First-principles data

Crystal, System, Method, Remark, Result
otherwise clean GaAs(001)-β2(2×4) surface, "reaction CH3* + H* → CH4(g) (recombinative desorption) at a threefold atom at the trench's edge and the dimer atom that it bears (Ga-CH3 and As-H), A = 2.55 nm² per surface cell", r2SCAN+rVV10, the surface rearranged as it relaxed, ΔZPE‡ -0.09 eV; zero-point vibrational contribution to the energy of reaction to the separated products 0.03 eV
"stepped 4H-SiC(000-1) surface with bilayer steps, H-terminated except at the reaction site", "reaction CH3* + H* → CH2* + H2(g) (elimination from an adsorbed fragment; the group's H leaves with the other site's H, and its C atom bonds to that site) at two neighbouring atoms of a step's edge (Si-CH3 and Si-H), A = 2.62 nm² per surface cell", r2SCAN+rVV10, -, ΔZPE‡ -0.20 eV; zero-point vibrational contribution to the energy of reaction to the separated products -0.25 eV
MgF2 (110), "ligand transfer F* + Hhfac → hfac* + HF, which hands hfac to a top Mg atom (originally bonded to 5 F), surface area of 1.58 nm² per cell", r2SCAN+rVV10, the saddle covers only part of the step, "zero-point energy correction to the activation barrier, measured from the initial state of the path -0.02 eV; zero-point correction to the apparent activation barrier, measured from the separated reactants -0.03 eV"
clean Si0.5Ge0.5(001)-(2×1), "reaction SiH4(g) → SiH3* + H* (dissociative adsorption) at the two atoms of one dimer (bare Si and bare Si), A = 2.46 nm² per surface cell", r2SCAN+rVV10, one random arrangement of the alloy, "ZPE shift of the forward reaction barrier, from the adsorbed state -0.02 eV; ΔZPE of the transition state relative to the separated reactants 0.02 eV; change in the pre-reaction adsorption energy on including ZPE 0.04 eV; ZPE contribution to the overall reaction energy, from the separated reactants to the product 0.06 eV"
"hydroxylated monoclinic HfO2(-111), with 2.3 terminal OH and 2.3 bridging OH per nm²", "reaction O-Hf(NEtMe)3* → O-HfH(NEtMe)2* + MeN=CHMe (β-hydride elimination; following O-H* + Hf(NEtMe)4 → O-Hf(NEtMe)3* + HNEtMe; the grafted Hf is bonded to two O of the surface), 1.31 nm² cell", r2SCAN+rVV10, -, ΔZPE‡ -0.16 eV; zero-point vibrational contribution to the energy of reaction to the separated products -0.17 eV
otherwise clean Si(001)-2×1, "reaction AlCl2* → AlCl* + Cl* (decomposition of an adsorbed fragment; the group's Cl moves to a surface Si atom that is two bonds from its site, and its Al atom bonds to a surface Si atom that is three or more bonds from its site) at the two atoms of one dimer (Si-AlCl2 and Si-Cl), 2.36 nm² cell", r2SCAN+rVV10, the saddle may be that of another motion; the surface rearranged as it relaxed, zero-point correction to the activation barrier (from an intermediate) -0.01 eV
"Cu(100) surface, no adsorbates or surface termination groups", "reaction MoO2Cl2 → MoO2Cl* + Cl* (dissociative adsorption), A = 1.01 nm² per surface cell", r2SCAN+rVV10, -, "ZPE shift of the forward reaction barrier, from the adsorbed state -0.01 eV; ΔZPE of the transition state relative to the separated reactants -0.01 eV; change in the pre-reaction adsorption energy on including ZPE 0.00 eV; ZPE contribution to the overall reaction energy, from the separated reactants to the product -0.01 eV"
"Co(0001) surface, no adsorbates or surface termination groups", "reaction MoCl4* → MoCl3* + Cl* (further dissociation; following MoCl5 → MoCl4* + Cl*; the grafted Mo is bonded to seven Co of the surface), A = 0.84 nm² per surface cell", r2SCAN+rVV10, -, ΔZPE‡ -0.01 eV; zero-point correction to ΔE_rxn -0.01 eV
β-Si3N4(0001) with 6.0 NH2 and 6.0 NH per nm², "etch step (*N)2(*NH)SiF + HF(g) → (*N)2SiF2···*NH2 (HF adding across the Si-N back bond (to *NH); biaxially strained by -2%), 1.44 nm² cell", r2SCAN+rVV10, -, zero-point energy term ΔZPE in the reaction barrier from the adsorbed state 0.02 eV; ZPE(TS) − ZPE(separated reactants) 0.09 eV; ZPE(adsorbed reactant state) − ZPE(separated reactants) 0.07 eV; ZPE(product) − ZPE(separated reactants) 0.14 eV
α-cristobalite SiO2(101) with single silanols (one OH per surface Si) at 4.9 per nm², "reaction O-H* + VO(OiPr)3 → O-VO(OiPr)2* + iPrOH (first ligand exchange), A = 1.63 nm² per surface cell", r2SCAN+rVV10, -, "ZPE shift of the forward reaction barrier, from the adsorbed state -0.07 eV; ΔZPE of the transition state relative to the separated reactants -0.07 eV; change in the pre-reaction adsorption energy on including ZPE 0.00 eV; ZPE contribution to the overall reaction energy, with reactants and products both at infinite separation 0.01 eV"
Ge(110) with one H on each top Ge atom, "etch step (*Ge)GeF3 + HF(g) + NH3(g) → *GeH + GeF4(g) + NH3(g) (HF breaking the last Ge-Ge back bond, with NH3 as the proton's relay; once the site has reacted with 2 HF), surface area of 1.36 nm² per cell", r2SCAN+rVV10, the saddle covers only a later part of the step, "difference in zero-point energy between the transition state and the adsorbed state (TS minus adsorbed) -0.10 eV; zero-point correction to the apparent activation barrier, measured from the separated reactants 0.05 eV"
"chlorinated α-Al2O3(0001) (terminal Cl: 5.1 nm⁻², bridging OH: 5.1 nm⁻²)", "etch step *AlCl + *OH + HF(g) + HF(g) → *AlCl-F + HF(g) + H2O(g) (HF turning OH into H2O, with a second HF as the proton's relay), simulation cell of 1.37 nm²", r2SCAN+rVV10, -, "zero-point energy term ΔZPE in the reaction barrier from the adsorbed state -0.06 eV; ZPE(TS) − ZPE(separated reactants) 0.06 eV; zero-point correction ΔE_ZPE to the adsorption energy of the co-adsorbed reactant pair 0.12 eV; zero-point vibrational energy (ZPVE) correction to the reaction energy, with reactants and products at infinite separation -0.02 eV"
"AlN(10-10), with one OH on each top Al and one H on each top N", "reaction O-H* + SiMe3(NMe2) → O-SiMe3* + HNMe2 (first ligand exchange), 0.93 nm² cell", r2SCAN+rVV10, -, "ZPE shift of the forward reaction barrier, from the adsorbed state 0.01 eV; ΔZPE of the transition state relative to the separated reactants 0.02 eV; change in the pre-reaction adsorption energy on including ZPE 0.00 eV; ZPE contribution to the overall reaction energy, with reactants and products both at infinite separation 0.05 eV"
"Mo(110)-(2×1)-O surface (0.5 ML, threefold hollow sites)", "reaction SiMe3(NMe2) → SiMe3* + NMe2* (dissociative adsorption), A = 1.12 nm² per surface cell", r2SCAN+rVV10, -, "ZPE shift of the forward reaction barrier, from the adsorbed state -0.03 eV; ΔZPE of the transition state relative to the separated reactants -0.04 eV; change in the pre-reaction adsorption energy on including ZPE -0.02 eV; ZPE contribution to the overall reaction energy, from the separated reactants to the product -0.01 eV"
otherwise clean GaN(11-20), "reaction H2O(g) + CH3* → OH* + CH4(g) (exchange with a surface group; the molecule's H atom bonds to the surface group's C atom, and the rest of the molecule stays on the surface) at a surface Ga atom, adsorbate on an adjacent N: H, cell area: 1.14 nm²", r2SCAN+rVV10, the saddle covers only part of the step, vibrational zero-point contribution to the energy barrier from the adsorbed state -0.13 eV; zero-point energy of the transition state relative to that of the isolated reactants -0.02 eV
otherwise hydrogen-covered silicon (001)-(2×1) surface, "reaction Si2H6(g) → SiH3* + SiH3* (dissociative adsorption; SiH3 goes to the Sb atom and SiH3 to the Si atom) at the two atoms of one dimer (bare Si and bare Sb), A = 2.36 nm² per surface cell", r2SCAN+rVV10, other bonds change too; the surface rearranged as it relaxed, "zero-point correction to the activation barrier, from the start of the path -0.09 eV; ΔZPE of the transition state relative to the separated reactants -0.07 eV; ZPE contribution to the overall reaction energy, from the separated reactants to the product 0.01 eV"